Calculated properties

[r²SCAN] Zr, (111)-oriented film, thickness of about 10 Å, with substitution of the outermost Zr by Ti: density of states within about 0.2 eV of the Fermi energy = 1.197 states/eV per atom, DOS spin polarization near E_F = 39.04 %, max. atomic spin moment m_s = 0.719 μB
[PBE+D3(BJ)] SnHfSe₃Te in Cm, 2D form, 1 monolayer: density of states within about 0.2 eV of the Fermi energy = 0.187 states/eV per atom